optB88-vdW run on orthorhombic HgPNI2 (Amm2, No. 38), at p = 1 GPa (remark: doubtful) finished: harmonic mean of the directional hole effective masses = 1.040 m0
r2SCAN meta-GGA run on orthorhombic iron(III) tantalate (F222, No. 22) finished: harmonic mean of the directional hole effective masses = 1.804 m0, maximum site-projected spin moment = 3.840 μB; vs observed: FeTaO4 (P42/mnm): ordered moment 2.96 μB (for Fe, 77 K)
DFT (PBEsol) run on monoclinic ordered ScGa0.5Al0.5O3 (Cm, No. 8) (remark: doubtful) finished: harmonic mean of the directional hole effective masses = 2.201 m0
LAK run on hexagonal magnesium selenide (P63mc, No. 186), same cell size and shape as MgS finished: harmonic mean of the directional hole effective masses = 0.684 m0